{"compound": "gaseous IrH(PF3)4", "system": "name: hydridotetrakis(trifluorophosphine)iridium", "method": "PBE0-D3(BJ)//ωB97X-D3(BJ)", "remark": "not checked against measurements", "VIE [eV]": 9.36, "adiabatic ionization potential [eV]": 8.19, "adiabatic electron affinity [eV]": 0.91, "vertical detachment energy of the anion [eV]": 3.87}
{"compound": "gaseous HfCl4(NH3)", "system": "name: amminetetrachlorohafnium", "method": "B2GP-PLYP-D3(BJ)//ωB97X-D3(BJ)", "remark": "not checked against measurements", "VIE [eV]": 11.09, "adiabatic ionization potential [eV]": 10.02, "vertical electron affinity [eV]": 0.11, "adiabatic electron affinity [eV]": 0.66, "vertical detachment energy of the anion [eV]": 1.53}
{"compound": "gaseous RhH3", "system": "name: rhodium trihydride", "method": "B2GP-PLYP-D3(BJ)//ωB97X-D3(BJ)", "remark": "not checked against measurements", "VIE [eV]": 9.44, "adiabatic IP (cation undergoes rearrangement) [eV]": 8.60, "vertical electron affinity [eV]": 0.10, "adiabatic electron affinity [eV]": 0.32, "vertical detachment energy of the anion [eV]": 2.83}
{"compound": "gaseous Sb4", "system": "name: tetraantimony", "method": "ωB97M-V//ωB97X-D3(BJ)", "remark": "not checked against measurements", "VIE [eV]": 7.98, "adiabatic ionization potential [eV]": 7.61, "adiabatic electron affinity [eV]": 0.79, "vertical detachment energy of the anion [eV]": 1.48}
{"compound": "gaseous VO2Br", "system": "name: bromodioxovanadium", "method": "B2GP-PLYP-D3(BJ)//ωB97X-D3(BJ)", "remark": "not checked against measurements", "VIE [eV]": 11.02, "vertical electron affinity [eV]": 1.97, "adiabatic electron affinity [eV]": 2.43}
{"compound": "gaseous SiH3(nPr)", "system": "name: propylsilane", "method": "r2SCAN-D4//ωB97X-D3(BJ)", "remark": "not checked against measurements", "VIE [eV]": 10.31, "adiabatic ionization potential [eV]": 9.39}
{"compound": "gaseous NbMe2", "system": "name: dimethylniobium", "method": "B2GP-PLYP-D3(BJ)//ωB97X-D3(BJ)", "remark": "not checked against measurements", "VIE [eV]": 6.84, "adiabatic ionization potential [eV]": 6.59}
{"compound": "gaseous HfS2", "system": "name: hafnium disulfide", "method": "CCSD(T)//ωB97X-D3(BJ)", "remark": "not checked against measurements", "VIE [eV]": 8.50, "adiabatic ionization potential [eV]": 8.17, "vertical electron affinity [eV]": 2.37, "adiabatic electron affinity [eV]": 2.51, "vertical detachment energy of the anion [eV]": 2.62}
{"compound": "gaseous Rh(EtCp)(cod)", "system": "name: (1,5-cyclooctadiene)(ethylcyclopentadienyl)rhodium", "method": "PBE0-D3(BJ)//ωB97X-D3(BJ)", "remark": "not checked against measurements", "VIE [eV]": 6.75, "adiabatic ionization potential [eV]": 6.35}
{"compound": "gaseous OsBr4", "system": "name: osmium tetrabromide", "method": "PBE0-D3(BJ)//ωB97X-D3(BJ)", "remark": "not checked against measurements; a ground state's spin is unsure", "VIE [eV]": 8.61, "adiabatic ionization potential [eV]": 8.58, "vertical electron affinity [eV]": 2.50, "adiabatic electron affinity [eV]": 3.51}
{"compound": "gaseous Mg(OEt)", "system": "name: ethoxomagnesium", "method": "B2GP-PLYP-D3(BJ)//ωB97X-D3(BJ)", "remark": "not checked against measurements", "VIE [eV]": 7.43, "adiabatic ionization potential [eV]": 7.31, "vertical electron affinity [eV]": 1.01, "adiabatic electron affinity [eV]": 1.12, "vertical detachment energy of the anion [eV]": 1.16}
{"compound": "gaseous GaH(OH2)", "system": "name: aquahydridogallium", "method": "PBE0-D3(BJ)//ωB97X-D3(BJ)", "remark": "not checked against measurements", "VIE [eV]": 7.59, "adiabatic ionization potential [eV]": 7.27, "adiabatic EA (anion relaxes to weakly associated fragments) [eV]": 0.40, "anion vertical detachment energy (anion consists of loosely bound fragments) [eV]": 0.63}